DFT results

Compound & Space group & Method & Bader volume averaged over Mg sites [Å3] & Bader volume averaged over Zn sites [Å3] & Bader volume averaged over Si sites [Å3] \\
\hline
ZnMgSi & Pnma, no. 62 & r²SCAN & 6.4 & 16.2 & 28.1 \\